crystal, case, method, maximum power factor divided by relaxation time at 300 K [×10¹⁰ W/(m K² s)], maximum power factor divided by relaxation time at 600 K [×10¹⁰ W/(m K² s)], maximum power factor divided by relaxation time at 900 K [×10¹⁰ W/(m K² s)]
stillwellite-type calcium borophosphate, hole carriers, HSE06 with spin–orbit coupling, 20, 32, 38